unsupported 8-cation-layer HfO2 (110) slab cleaved from the cubic Fm-3m phase, surface loading of 3 H2O for every 36 Å² of each face
functional: r2SCAN+rVV10
remark: not checked against measurements; the film left that phase as it relaxed, and what it became depends on the search; some molecules are loosely bound and turn easily; sensitive to the arrangement of H
spacing between cation layers 7 and 8 (counted from the face with the higher vacuum level): 1.633 Å

freestanding Hf0.5Zr0.5O2 membrane with (011) faces and 8 cation layers, derived from the polar oIII polymorph (Pca2_1), polar axis: c, ordering: alternate Hf/Zr planes, surface substitution: O → 2 F, count on each face: 3 per 37 Å² cell
functional: r2SCAN+rVV10
remark: not checked against measurements
spacing between cation layers 7 and 8 (counted from the polarization's positive face): 1.864 Å

freestanding ZrO2 membrane with (101) faces and 8 cation layers, derived from the polar oIII polymorph (Pca2_1), c-axis polarization, 37 Å² cell, 1 H2O added to each surface, 1 H⁺ relocated from the positively poled to the negatively poled surface
functional: r2SCAN+rVV10
remark: not checked against measurements
spacing between cation layers 7 and 8 (counted from the polarization's positive face): 1.749 Å

a free-standing (100) film of 8 cation layers cut from rock salt (Fm-3m) MgO, 2×2 cell, with 2 HCl taken up on each face per 35 Å² cell
functional: r2SCAN+rVV10
remark: not checked against measurements; sensitive to the arrangement of H
spacing between cation layers 7 and 8 (counted from the face with the higher vacuum level): 2.147 Å

free-standing (110) film of 16 cation layers cut from zinc blende (F-43m) AlN, hkl relative to a 4.4 Å × 4.4 Å × 4.4 Å cell, unpassivated
functional: r2SCAN+rVV10
remark: not checked against measurements
spacing between cation layers 7 and 8 (counted from the surface, mean of both faces): 1.542 Å
spacing between cation layers 8 and 9 (counted from the surface, mean of both faces): 1.543 Å